Computed values

Q: What does DFT (PBEsol) give for SrCu2SiS4 (space group #112)?
A: The energy relative to the ordered I-42m structure is 137.0 meV per atom and the hole effective mass (harmonic mean over directions) is 1.490 m_e.

Task: estimate the hybrid DFT (HSE06) result for Cu2ZnGaTe4 (space group #40) (remark: doubtful: it includes the strain energy of another functional's geometry).
Answer: energy relative to the ordered I-42m structure 5.953 meV per atom

Task: estimate the DFT (PBEsol) result for MgBeZn2Se4 (space group #5).
Answer: energy relative to the ordered I-42m structure 8.731 meV per atom

Task: estimate the LAK result for LiNaAl2Se4 (space group #38) (remark: doubtful: it includes the strain energy of another functional's geometry).
Answer: energy relative to the ordered I-42m structure 6.320 meV per atom

Q: What does MACE-MPA-0 (machine-learned potential) give for Hg3ZnTe4 (space group #25)?
A: The energy relative to the ordered I-42m structure is 2.816 meV per atom.

Q: What does r2SCAN50 give for silver zinc tin sulfide (space group #5) (remark: doubtful: it includes the strain energy of another functional's geometry)?
A: The energy relative to the ordered I-42m structure is -23.49 meV per atom.

Q: What does hybrid DFT (HSE06) give for MgGa2Te4 (space group #39) (remark: doubtful: it includes the strain energy of another functional's geometry)?
A: The energy relative to the ordered I-42m structure is -12.53 meV per atom.

Task: estimate the DFT (PBEsol) result for Hg4SSeTe2 (space group #1).
Answer: energy relative to the ordered I-42m structure -3.936 meV per atom

Task: estimate the hybrid DFT (HSE06) result for Sr4Ru2CoNiSi4 (space group #5) (remark: doubtful: it includes the strain energy of another functional's geometry).
Answer: energy relative to the ordered I-42m structure 17.02 meV per atom

Q: What does GAM give for Cu2CaGeTe4 (space group Ama2) (remark: doubtful: it includes the strain energy of another functional's geometry)?
A: The energy relative to the ordered I-42m structure is 149.5 meV per atom.

Task: estimate the BEEF-vdW result for AgNaIn2Te4 (space group Pmm2).
Answer: energy relative to the ordered I-42m structure -1.721 meV per atom

Q: What does Stillinger-Weber (force field) give for CdHg3S4 (space group #38)?
A: The energy relative to the ordered I-42m structure is 0.023 meV per atom.

Task: estimate the DFT (r2SCAN) result for Mg2AuInS4 (space group Pmm2) (remark: doubtful: it includes the strain energy of another functional's geometry).
Answer: energy relative to the ordered I-42m structure 44.73 meV per atom

Task: estimate the DFT (LDA) result for Cu2TlAlSe4 (space group #40) (remark: doubtful: it includes the strain energy of another functional's geometry).
Answer: energy relative to the ordered I-42m structure 33.42 meV per atom

Task: estimate the DFT (LDA) result for Li2HgBr4 (space group Aem2) (remark: doubtful: it includes the strain energy of another functional's geometry).
Answer: energy relative to the ordered I-42m structure 17.90 meV per atom

Q: What does MACE-MPA-0 (machine-learned potential) give for Ni3GeSe4 (space group Amm2)?
A: The energy relative to the ordered I-42m structure is 24.55 meV per atom.

Q: What does SCAN0 give for Mg2AgAlS4 (space group #39) (remark: doubtful: it includes the strain energy of another functional's geometry)?
A: The energy relative to the ordered I-42m structure is 30.82 meV per atom.

Q: What does PET-OMat-S (machine-learned potential) give for Cu2MoSe4 (space group #40) (remark: doubtful: it includes the strain energy of another functional's geometry)?
A: The energy relative to the ordered I-42m structure is 233.7 meV per atom.

Task: estimate the PBE0 result for Cu2ZnSiTe4 (space group #1) (remark: doubtful: it includes the strain energy of another functional's geometry).
Answer: energy relative to the ordered I-42m structure 6.052 meV per atom

Task: estimate the DFT (LDA) result for BeCu2SiSe4 (space group #38) (remark: doubtful: it includes the strain energy of another functional's geometry).
Answer: energy relative to the ordered I-42m structure 37.30 meV per atom

Q: What does hybrid DFT (HSE06) give for MgLi2SiS4 (space group #5) (remark: doubtful: it includes the strain energy of another functional's geometry)?
A: The energy relative to the ordered I-42m structure is -11.45 meV per atom.

Task: estimate the PET-MAD-S 1.6 (machine-learned potential) result for MgIn2SnAs4 (space group #5).
Answer: energy relative to the ordered I-42m structure 3.472 meV per atom

Task: estimate the vdW-DF2 result for In4PAsSb2 (space group #40) (remark: doubtful: it includes the strain energy of another functional's geometry).
Answer: energy relative to the ordered I-42m structure 1.696 meV per atom

Task: estimate the PET-OMat-S (machine-learned potential) result for Zn2CrS4 (space group #40) (remark: doubtful: it includes the strain energy of another functional's geometry).
Answer: energy relative to the ordered I-42m structure 115.5 meV per atom

Task: estimate the hybrid DFT (HSE06) result for CuZn2AlTe4 (space group #40).
Answer: energy relative to the ordered I-42m structure 15.87 meV per atom

Task: estimate the hybrid DFT (HSE06) result for AgCd2AlS4 (space group #5).
Answer: energy relative to the ordered I-42m structure 9.803 meV per atom

Task: estimate the DFT (PBEsol) result for kesterite Ag2CdSnSe4.
Answer: energy relative to the ordered I-42m structure -6.134 meV per atom

Task: estimate the DFT (PBEsol) result for Cd3HgTe4 (space group #7).
Answer: energy relative to the ordered I-42m structure -0.416 meV per atom

Task: estimate the DFT (r2SCAN) result for Cu3SbTe4 (space group #42) (I-4 order) (remark: doubtful: it includes the strain energy of another functional's geometry).
Answer: energy relative to the ordered I-42m structure -0.049 meV per atom

Task: estimate the DFT (r2SCAN) result for AgCuAl2Se4 (space group #38).
Answer: energy relative to the ordered I-42m structure 10.43 meV per atom

Task: estimate the DFT (r2SCAN) result for AgCuIn2S4 (space group #1).
Answer: energy relative to the ordered I-42m structure 32.86 meV per atom

Q: What does PBE0 give for AgHg2InSe4 (space group P1) (remark: doubtful: it includes the strain energy of another functional's geometry)?
A: The energy relative to the ordered I-42m structure is 7.225 meV per atom.